Computed values

alpha-alumina, C_Al-H_i, q = 0 by r2SCAN (remark: such values missed their lab check, which had only other elements) → Al 2p initial-state CLS (binding-energy scale, perfect-crystal reference) of one atom at a distance of 2.7 Å from the defect centre -0.64 eV, mean initial-state Al 2p binding energy shift of 3 atoms at 2.8 Å from the defect centre, relative to the pristine crystal -0.01 eV, Al 2p initial-state CLS (binding-energy scale, perfect-crystal reference) of one atom at a distance of 3.2 Å from the defect centre 0.26 eV, Al 2p initial-state CLS (binding-energy scale, perfect-crystal reference) of one atom at a distance of 3.6 Å from the defect centre -0.45 eV
wurtzite aluminum nitride, V_Al-V_N, q = -2 by r2SCAN (remark: such values missed their lab check, which had only other elements) → mean initial-state Al 2p binding energy shift of 3 atoms at 2.3 Å from the defect centre, relative to the pristine crystal -0.26 eV, initial-state Al 2p core-level binding energy shift relative to the pristine crystal, averaged over 2 atoms at 3.2 Å from the defect center (lower value of 2 inequivalent site types at that distance) -1.36 eV, aluminum 2p initial-state chemical shift in binding energy, referenced to the perfect lattice and averaged over the 2 atoms in the higher-valued of 2 distinct sets lying 3.2 Å from the centre of the defect -1.30 eV, mean initial-state Al 2p binding energy shift of 2 atoms at 3.6 Å from the defect centre, relative to the pristine crystal -1.25 eV, mean initial-state Al 2p binding energy shift of 2 atoms at 3.9 Å from the defect centre, relative to the pristine crystal -1.35 eV